Computed values

- monoclinic N2O5Zr4 (space group C2/c, no. 15): r2SCAN modulus of elasticity in shear 68.3 GPa, Young's modulus (Y) 174 GPa
- tetragonal AlAs3Pt7Sr2 (space group I-4m2, no. 119): r2SCAN, from the optical spectrum plasma frequency of the Drude term 2.38 eV
- orthorhombic Cu3O2 (space group Cmmm, no. 65): r2SCAN+U bulk modulus 85 GPa
- triclinic AuCe2OP2 (space group P-1, no. 2): Boltzmann equation in r2SCAN off-diagonal fraction κOD/κL at 300 K (BTE, r2SCAN) 3.84 %, mean relative spectral width of the phonon modes at 300 K from Boltzmann transport theory at the r²SCAN level 1.99 %
- hexagonal AsBa (space group P-62m, no. 189): r2SCAN+rVV10 bulk modulus 38 GPa
- rhombohedral Be2LaO6Sb (space group R-3, no. 148), temperature: 300, grain: 20: Boltzmann equation in PET-MAD, on a structure that the potential relaxed and DFT didn't average lattice thermal conductivity at 300 K from the Boltzmann transport equation with a machine-learned potential 7.59 W/(m·K), lattice thermal conductivity along the most conductive direction at 300 K from the Boltzmann transport equation with a machine-learned potential 8.07 W/(m·K), phonon thermal conductivity κph in the direction where it is lowest, from the Boltzmann equation with an ML potential at 300 K 6.63 W/(m·K), highest-to-lowest directional ratio of lattice thermal conductivity κl at 300 K obtained by solving the BTE with a machine learning potential (MLP) 1.22, Tr(κL)/3 of the isotope-pure crystal at 300 K from the phonon Boltzmann equation with an ML interatomic potential 7.60 W/(m·K), MLIP-BTE average phonon linewidth normalized by frequency at 300 K 1.44 %
- monoclinic O2RbSb (space group C2/c, no. 15): r2SCAN+rVV10 bulk modulus 31 GPa
- tetragonal GaLa2Li2Pr4 (space group I4/mmm, no. 139): PBEsol V/N 29 Å^3/atom
- BaZnF4 (space group P21/c): r2SCAN density ρ 5.24 g/cc, E_compound − E_competing phases 35 meV atom⁻¹, crystal binding energy relative to isolated atoms 4.55 eV atom⁻¹
- Pb2SeS (space group R-3m), temperature: 300: r2SCAN+rVV10 κL along c at 300 K (r2SCAN-BTE) 1.41 W/(m·K)
- tetragonal Ca3Li2Pr3Zn4 (space group P4/mmm, no. 123): r2SCAN modulus of elasticity in shear 19 GPa, Young's modulus (Y) 47 GPa
- GeSbTe3 (space group Pc): strained cells' levels (r2SCAN, without spin-orbit coupling) deformation potential constant for holes 1.1 eV